Calculated properties

[r2SCAN on PBEsol geometries] W in No. 229, ruthenium atoms randomly occupying tungsten lattice sites, 12.0 for every 100 atomic sites of the perfect crystal: rough proportion of the projected density of states (PDOS) at the Fermi energy due to tungsten = 76 %, rough proportion of the projected density of states (PDOS) at the Fermi energy due to ruthenium = 24 %
[r2SCAN+rVV10//rev-vdW-DF2] reaction Cu(CH3C(O)CHC(CH2)O)(acac)* → Cu(acac)* + CH3C(O)CHC(CH2)O* on Al/Cu-terminated η2-CuAl(001) (axes b < c < a), acac: acetylacetonate (remark: the same calculation in rev-vdW-DF2 missed its lab check): Ea from the adsorbed reactant = 1.41 eV
[DD-PBE0 on HSE06 geometries] α-quartz O2Si in No. 154, Ga-Na pair (Ga_Si–Na_i), charge +1, spin 1/2, about C1 symmetry, nucleus: Si with 4 O at 1.59 to 1.70 Å, 1.7 Å from the atom with the most spin (remark: HSE06, which gave the structure, may spread the hole too far; the isotropic part lacks core polarization): A_iso(²⁹Si) = 31.0 MHz, anisotropic ²⁹Si hyperfine constant b (A∥ = a + 2b) = -0.63 MHz
[DD-RSH-CAM] 4H-SiC in P63mc, vanadium (V, which isn't a vacancy) on C's site, on the 2a site with 4 Si neighbours at a mean 1.89 Å (remark: this method missed its lab check on levels): FWHM at 300 K of the luminescence from electron capture by a centre of charge +2 = 0.41 eV
[DFT-r2SCAN] beta-N4Si3, Ge-H pair (Ge_Si–H_i), M_tot = 1 μ_B at q = -2, M_tot = 0 μ_B at q = -3, metastable state at q = -2 (remark: it has rearranged away from the named sites; one charge is never the lowest (negative U); the pair isn't bound at some charges; such barriers missed their lab check, and real ones can be far lower): classical activation energy for electron capture at charge -2, from the CC diagram = 0.03 eV, Marcus barrier for conduction-band electron capture by the -2 charge state = 0.02 eV, Marcus barrier for hole capture in charge state -3 = 1.15 eV
[DFT-PBEsol] hydroxylated m-HfO2(-111) surface (OH coverage: 2.3 nm⁻² terminal, 2.3 nm⁻² bridging), band of the antisymmetric Hf-O stretch of OH bonded to two Hf (one mode per cell) at the reacting site after the step O-H* + HfI4 → O-HfI3* + HI, cell area 1.3 nm² (remark: the product may have lower forms): average interatomic distance in the bonds that stretch = 2.095 Å
[r2SCAN+rVV10//rev-vdW-DF2] the reaction Si(CH3)2(CHCH2)* → Si(CH3)(CHCH2)* + CH3* on Al/Cu-terminated θ-CuAl2(101) (remark: not checked against measurements; the surface itself rearranges): reaction energy E_rxn, non-interacting separate adsorbates = 0.26 eV
[DFT-HSE06] In-vacancy defect close to the Al2O3-on-In0.5Ga0.5As(001) interface (In0.5Ga0.5As termination: As), 2.3 Å into the In0.5Ga0.5As from interface 2, lower As-terminated (001) In0.5Ga0.5As surface against Al2O3, 4 As nearest neighbours (remark: one site in one model; one charge is only metastable; the defect moves or rebonds away from this site; this method missed its lab check): defect level (0/-1) above EV of a-Al2O3 = 4.44 eV, depth of the (0/-1) defect level below the conduction band edge of amorphous Al2O3 = 0.99 eV
[HISS + one-dimensional multiphonon theory with HSE06 coupling] monoclinic O2Zr in No. 14, Ni substitutional on Zr, μ_tot(q = -1) = 1 μB, μ_tot(q = -2) = 2 μB (remark: the host also self-traps holes; near or past the s-wave limit, so it only shows fast capture; depends on where the coupling is taken; such values missed their lab check badly, and real capture can be far faster): direct multiphonon hole capture cross-section at 300 K, charge state -2 = 1.3e-14 cm²
[ωB97M-V/C-PCM//B3LYP-D4 with no outer waters and a literature proton hydration energy] aqueous equilibrium [Ba(C5H7O2)(H2O)7]⁺ + H2O ⇌ [Ba(C5H7O2)(OH)(H2O)7] + H⁺, ligand, in any protonation state: acetylacetonate (remark: the same calculation in ωB97M-V/SMD missed its lab check): −log₁₀ Ka (T = 25 °C) = 13.9
[RPBE] vacant O site near the boundary between a nitrided SiO2 film and the polar faces of the 4H polytype of SiC, 0.6 Å into the amorphous SiO2 from interface 2, the C face, (000-1), of 4H-SiC against nitrided SiO2, total charge 0, reaction: Si-C + H2 → Si-H + H-C (remark: one path at one site in one model; may include a change elsewhere in the stack; not checked against measurements): energy of the transition state with respect to the neutral site plus free H2 = 2.80 eV, final-state energy relative to the isolated neutral site and gas-phase H2 = 0.58 eV
[DFT-r2SCAN] gallium zinc oxide (amorphous, 5 Ga per 1 Zn), Zn atom (bonded to 4 O; 3.74 Å from the defect) at an O vacancy holding one H (charge -1; as H on metal; the missing O was bonded to 3 Ga; nearest metals Ga at 1.6 Å, Ga at 1.7 Å, Ga at 2.1 Å, Ga at 3.2 Å and Ga at 3.6 Å) (remark: such values missed their lab check; a learned potential made the glass; metals trap two of the electrons; the sign means little, as η is near 1): C_Q (e²qQ/h) of ⁶⁷Zn = 17.6 MHz, asymmetry parameter of the nuclear quadrupole interaction = 0.99
[ωB97X-D3(BJ)] gaseous La(NMe2)2(OH)⁺, doublet, cation of: bis(dimethylamido)(hydroxo)lanthanum: center-to-ligand d_min(La–N) = 2.212 Å, center-to-ligand d_max(La–N) = 2.571 Å, internuclear separation R(La–O) = 2.124 Å, N-La-N bond angle = 91 °, min ∠N-La-O = 98 °, maximum N–La–O valence angle = 109 °
[DFT-r2SCAN] MoSi2 in I4/mmm, F migration by the interstitial mechanism, at the highest saddle for diffusion in three dimensions, F next to 2 Si and 2 Mo: minimum F-Si distance = 1.92 Å, minimum F-Mo distance = 2.07 Å, distance from F to the nearest ideal Si lattice site = 1.51 Å, fluorine hopping distance = 1.88 Å
[B3LYP-D4/C-PCM with no outer waters] monocation [Ca(C2HO4)(H2O)6]⁺ in water solution, dodecahedral, singlet, ligand bound by 2 carboxyl O, protonated at carboxyl O; ligand, in any protonation state: oxalate: O–H bond length for the most positively charged H = 0.983 Å, zero-point vibrational energy = 469.2 kJ/mol, calcium coordination number (CN) = 8
[HSE06 on r2SCAN+rVV10 geometries] P42/nmc-phase ZrO2 whose cation sites are 6.25% Ga and whose O sites are 1.56% vacant, the vacancies compensating the dopant, epitaxially strained to the (111) plane of the polar phase at +1% biaxial strain, in its own lowest-energy orientation, single Zr30Ga2O63 SQS (remark: the same calculation in r2SCAN+rVV10 missed its lab check): total energy difference with respect to the Pca2_1 ferroelectric film = 5.6 meV per formula unit
[binary-encounter-Bethe (BEB) theory on G0W0 levels//ωB97X-D3(BJ)] gaseous HfF(OH)3, name: fluorotrihydroxohafnium (remark: not checked against measurements): σ_max (total electron-impact ionization) = 11.5 Å², incident electron energy at maximum ionization cross section = 94 eV
[ωB97M-V/SMD//B3LYP-D4] third intermediate in the aqueous cleavage of the Si-Si bond of SiH3-SiH3 (a cluster model of silicon) by F⁻, 2 further explicit waters, etchant at 1 mol/L, associative path; at this point: with the bond broken and a new group on the center: q_IAO(central Si) = 1.06 e, leaving Si atom charge (IAO) = -0.30 e
[r2SCAN+rVV10] wurtzite AlN(0001) film sandwiched between two Pt(111) electrodes under short-circuit boundary conditions, 8 cation planes thick, fcc Pt strained to fit the film, abrupt single-domain model, with 1/3 N added for each outermost cation at its top interface (remark: not checked against measurements; an electrode reconstructed): ΦBn(P↑) − ΦBn(P↓), averaged over both interfaces = 0.19 eV, energy per unit area for upward polarization relative to downward = -0.09 J m-2, top-contact voltage for zero energy difference between opposite polarizations, to linear order = 0.03 V
[DFT-r2SCAN] Sn at the Ir/β-Si3N4 coincidence phase boundary, (111) plane of Ir against (0001) plane of β-Si3N4, 1.60 nm² of interface per solute atom, surface cell ratio 25:3, relative rotation 30°, residual Si3N4 strain 3.2% / 3.2% (remark: not checked against measurements; an idealized interface, with no sites tried inside the Si3N4): energy change on moving the solute from a substitutional site in bulk Ir to the most stable segregation site = -1.58 eV
[r2SCAN on r2SCAN+rVV10 geometries] bare In0.5Ga0.5As(110), reacted Cl2 (split into Cl (on In) and Cl (on As)), coverage 0.69 per nm² (remark: the alloy is an ordered stand-in; other products may be lower): adsorption-induced vacuum level shift ΔE_vac (relative to the surface without adsorbate) = 0.49 eV
[optB88-vdW//rev-vdW-DF2] the reaction Rh(hfac)(CO)2* → Rh(CO)2* + hfac* on Rh(211) precovered with 5.6 CO per nm², 1.78 nm² cell, hfac: hexafluoroacetylacetonate (remark: the same calculation in rev-vdW-DF2 missed its lab check on clean surfaces' barriers; the barrier may be too high, as the path starts above the reactants' lowest state; DFT didn't follow the whole path): Ea from the adsorbed reactant = 1.34 eV, ETS relative to the gas-phase reactant = -1.21 eV
[r2SCAN+rVV10] otherwise clean Si(111)-2×2 with adatoms, reaction I* + H* → HI(g) (recombinative desorption) at an adatom and the nearest rest atom (Si-I and Si-H), 1.54 nm² surface cell: change in zero-point energy on reaction to the separated products = -0.11 eV
[r2SCAN+rVV10] 4-atom zinc cluster on oxygen-covered Mo(110) (1/2 monolayer, three-fold hollows, 2×1), most stable configuration found, no reaction with the surface (remark: this method missed its lab check; a larger cell may hold a lower, longer shape; rests on an intact structure that is metastable against reacting with the surface; the flat form isn't level): −E_form per atom of the adsorbed cluster, relative to isolated adatoms (positive = stable) = 0.20 eV, single-atom removal energy, referenced to an isolated adatom on the surface = -0.01 eV, E_f/atom, referenced to the bulk metal = 0.39 eV, cohesive energy per atom of the adsorbed cluster, including its bonding to the surface, vs. free atoms (positive = bound) = 1.29 eV, splitting energy into 2-atom + 2-atom adsorbed clusters = 0.03 eV
[RPBE on rescaled r2SCAN geometries] Cu in No. 225, brittle cleavage along a (100) sheet of Sc solutes occupying Cu lattice sites, Γ_Sc = 3.92 nm⁻² (1 per 4 primitive 2D cells), cell charge q = 0, cleaved between atomic planes spaced by 1.79 Å (remark: not checked against measurements): relaxed W_sep (total for the two surfaces) = 2.32 J m-2
[DFT-HSE06] HfO4Si in No. 141, Y-H pair (Y_Hf–H_i), charge -1, spin 1/2, about C1 symmetry, nucleus: O with 1 Si at 1.65 Å and 2 Hf at 2.13 to 2.20 Å, 2.11 Å from the atom with the most spin (remark: this charge is never the stable one; the sign means little, as η is near 1): CQ(¹⁷O) = 2.78 MHz, nuclear quadrupole coupling asymmetry η = 0.92
[DFT-r2SCAN] amorphous In-Ga-Zn-O (In:Ga:Zn = 3:1:2), O atom (bonded to 3 In and 1 Ga; 3.52 Å from the defect) at interstitial H (charge -1; as H on metal; nearest metals Zn at 1.7 Å, In at 1.9 Å, In at 2.2 Å, In at 2.8 Å and In at 3.2 Å) (remark: such values missed their lab check; a learned potential made the glass; usually not the lowest form at this charge): ¹⁷O NMR quadrupolar coupling parameter C_Q = 4.42 MHz, asymmetry parameter of the nuclear quadrupole interaction = 0.16
[HSE06 on r2SCAN geometries] amorphous In-Ga-Zn oxide (In:Ga:Zn = 1:1:2), O atom (bonded to 1 In and 3 Zn; 2.81 Å from the defect) at an O vacancy with one H 4.8 Å away (charge -1; as H on metal; the missing O was bonded to 1 In and 2 Zn; the metals nearest to the vacant site are In at 1.4 Å, Zn at 2.0 Å, Zn at 2.5 Å, Zn at 3.1 Å and Zn at 3.3 Å) (remark: such values missed their lab check; a learned potential made the glass; metals trap two of the electrons, and in HSE06 such forms are almost never as stable as charge +1; the sign means little, as η is near 1): ¹⁷O NMR quadrupolar coupling parameter C_Q = 1.78 MHz
[DD-r2SCAN] monoclinic Ga2O3, C-vacancy pair (C_O–v_O), 4-fold Ga-coordinated O site (mean distance 2.01 Å) and 3-fold Ga-coordinated O site (mean distance 1.87 Å), total magnetic moment 1 μB for q = -1 and 0 μB for q = -2, metastable configuration for q = -1 (remark: one charge is never the lowest (negative U); the host also self-traps holes; such values missed their lab check): vertical emission energy for radiative hole capture at charge state -2 = 2.75 eV, vertical photoionization energy for hole emission from charge state -1 = 5.26 eV
[r2SCAN+rVV10] (Ca, Sn)-codoped w-GaN with Ca on 8.33% and Sn on 8.33% of cation sites, zero external stress, single Ga40Ca4Sn4N48 SQS cell, concerted ferroelectric switching via layered hexagonal geometry: volume per cation at the transition state = 23.39 Å^3, c/a ratio at the transition state = 1.379, computed energy band gap (at the transition state) = 1.27 eV
[r2SCAN with HSE06 band edges] Ga3AlP4 in P-43m, interstitial Mn, an ordered alloy (remark: a lower state may be missing; less sure for a partly filled d or f shell): (1+/2+) double donor level above the valence band = 1.19 eV, (1+/2+) double donor level below the conduction band = 1.10 eV, (0/1+) donor level above the valence band = 1.76 eV, (0/1+) donor level below the conduction band = 0.53 eV
[r2SCAN-D4/SMD//B3LYP-D4 with no outer waters] aqueous conversion of [MoO(C2O4)(OH)(H2O)2] (distorted octahedral, doublet, ligand bound by 2 carboxyl O) to [MoO(C2O4)(OH)(H2O)] (trigonal bipyramidal, doublet, ligand bound by 2 carboxyl O), balanced by liquid water; ligand, in any protonation state: oxalate (remark: not checked against measurements): standard free energy change ΔG° at 25 °C = 9.4 kJ/mol